gaseous Ti(OMe)4(NMe3); PBE0-D3(BJ); shortest Ti–O bond distance between the central atom and a ligand: 1.821 Å; longest Ti–O coordination distance at the Ti center: 1.831 Å; Ti-N internuclear separation (center-ligand): 2.377 Å; IAO net atomic charge on the central titanium atom: 1.53 e; central-atom Ti charge from Bader charge analysis: 2.33 e
SrTiO3 (strontium titanium oxide) in Pm-3m, cubic perovskite structure, in tension along [100], other stresses relaxed; r2SCAN meta-GGA (remark: in r2SCAN the structure is unstable, or nearly so, even before it's strained); min. Ti-O distance at max. stress (neighbors defined at zero strain): 1.89 Å; maximum Ti–O bond length at peak stress (bonds as defined in the unstrained crystal): 2.39 Å; min. Sr-O distance at max. stress (neighbors defined at zero strain): 2.67 Å; maximum Sr–O bond length at peak stress (bonds as defined in the unstrained crystal): 3.05 Å
gaseous Ti(OMe)4⁻, doublet, anion of: tetramethoxotitanium; ωB97X-D3(BJ); distance from the Ti centre to the nearest ligand O atom: 1.911 Å; max. central atom-ligand distance d(Ti-O): 1.922 Å; smallest O–Ti–O bond angle: 105 °; largest angle subtended at Ti by two O atoms: 118 °
gaseous Ti(OMe)3(SMe); PBE0-D3(BJ); shortest Ti–O bond distance between the central atom and a ligand: 1.770 Å; longest Ti–O coordination distance at the Ti center: 1.781 Å; Ti-S internuclear separation (center-ligand): 2.310 Å; IAO net atomic charge on the central titanium atom: 1.38 e; central-atom Ti charge from Bader charge analysis: 2.21 e
gaseous Ti(OMe)4(NH2Me); PBE0-D3(BJ); shortest Ti–O bond distance between the central atom and a ligand: 1.784 Å; longest Ti–O coordination distance at the Ti center: 1.835 Å; Ti-N internuclear separation (center-ligand): 2.287 Å; IAO net atomic charge on the central titanium atom: 1.52 e; central-atom Ti charge from Bader charge analysis: 2.34 e
gaseous Ti(OMe)4⁺, doublet, cation of: tetramethoxotitanium; ωB97X-D3(BJ); distance from the Ti centre to the nearest ligand O atom: 1.740 Å; max. central atom-ligand distance d(Ti-O): 2.070 Å; smallest O–Ti–O bond angle: 102 °; largest angle subtended at Ti by two O atoms: 115 °
gaseous Ti(OMe)4(SMe2); PBE0-D3(BJ); shortest Ti–O bond distance between the central atom and a ligand: 1.809 Å; longest Ti–O coordination distance at the Ti center: 1.832 Å; Ti-S internuclear separation (center-ligand): 2.823 Å; IAO net atomic charge on the central titanium atom: 1.48 e; central-atom Ti charge from Bader charge analysis: 2.31 e